When the (001) surface of CaIn2Ir4Ge4 (space group I-42m) (13.1 Å film) is calculated with vdW-DF3-opt1, the density of states within about 0.2 eV of the Fermi energy is 0.432 states/eV per atom.
We ran PBEsol on the Rh2Ge (100) surface (space group Pnma) (10.8-Å-thick slab) and found that its workfunction is 4.62 eV.